DFT results

LiHf2Cl6 (P-31m); BLYP; volume 23.1 A^3/atom